First-principles data

r2SCAN meta-GGA run on La4NS3 in Cmmm, orthorhombic finished: bulk modulus K = 90 GPa
r2SCAN meta-GGA run on VSb(SeO3)4 in P21/c, monoclinic finished: depth of the other spin channel's band edge below the valence band maximum = 2.30 eV, opposite-spin CBM relative to the overall CBM = 0.27 eV
r2SCAN+rVV10 run on CsBaYCl6 in P-31c finished: conduction-band density-of-states effective mass = 11 m_e, conduction band effective density of states Nc at 300 K = 9.1e+20 per cm³, CB1–CB2 separation = 0.00 eV, mh = 14 m_e, density of states effective mass of holes = 22 m_e, valence-band effective DOS at 300 K = 2.6e+21 per cm³
r2SCAN meta-GGA run on LaNi4Pd in Cmmm, orthorhombic finished: width of the energy range where the principal components of Re ε differ in sign = 0.00 eV, interband ε2 averaged over 800–2500 nm = 39
r2SCAN+rVV10 run on C8H5N4NaO4 in P-1, triclinic finished: bulk-to-shear modulus ratio = 2.28, vl = 4.22 km/s, transverse acoustic velocity = 2.22 km/s, Debye velocity = 2.48 km/s, θD = 331 K, minimum lattice thermal conductivity = 0.96 W/mK
r2SCAN meta-GGA run on SrCaPd2Zn in Imm2, orthorhombic finished: magnitude of the Ca quadrupole coupling constant = 2.16 MHz, maximum calcium nuclear quadrupole resonance (NQR) frequency = 0.427 MHz, Vzz(Pd) = -11.8 ×10²¹ V/m², η of the EFG at Pd = 0.85, magnitude of the Pd quadrupole coupling constant = 188 MHz, maximum palladium nuclear quadrupole resonance (NQR) frequency = 50.9 MHz
r2SCAN+rVV10 run on C6H17NO2P2 in P-1, triclinic finished: stiffness matrix element C11 = 26.2 GPa, stiffness matrix element C12 = 10.6 GPa, stiffness matrix element C13 = 8.6 GPa, stiffness matrix element C22 = 18.3 GPa, stiffness matrix element C23 = 10.0 GPa, stiffness matrix element C33 = 26.5 GPa
r2SCAN meta-GGA run on MnPd4PtP in P4/mmm, tetragonal finished: d(log moment)/d(log volume) = 0.20, bulk modulus of elasticity = 182 GPa
r2SCAN shifted to the HSE06 gap run on monoclinic praseodymium aluminum borate finished: refractive index (589 nm, 30° from c) = 1.70, refractive index along the b axis at 589 nm = 1.77, refractive index at 589 nm in a direction 43° from the a axis = 1.77
r2SCAN meta-GGA run on LaPt4Ga in Cmmm, orthorhombic finished: bulk resistivity times mean free path along the axis where the product is largest = 20.0 ×10⁻¹⁶ Ω m²
r2SCAN+U run on BaTmFe4O7 in P21, monoclinic finished: bulk-to-shear modulus ratio = 3.08, vl = 5.38 km/s, transverse acoustic velocity = 2.56 km/s, Debye velocity = 2.88 km/s, θD = 358 K, minimum lattice thermal conductivity = 1.0 W/mK
r2SCAN meta-GGA run on CrPaSe4 in C2/c, monoclinic finished: mean atomic volume = 23.4 A^3/atom